Task: estimate the hybrid DFT (HSE06) result for Ge_Zr in baddeleyite (zirconia) (neutral).
Answer: distance between Ge and its 7th closest O neighbour 2.86 Å and k_stretch(Ge–O) for the 7th nearest O -1.7 eV/Å²